First-principles data

r2SCAN meta-GGA run on Si3V5 (I4/mcm), F_i center (remark: with a doubt in its output) finished: binding energy of one added F atom = 0.39 eV
HSE06 hybrid DFT run on Bi2CuFeO6 (R3) finished: net magnetic moment = 0.3 μB/atom